Computed values

r2SCAN meta-GGA predicts that a (105) slab of intermetallic Ta₂Nb₃Re₅ (space group P4/mmm, tetragonal) has a work function of 4.71 eV.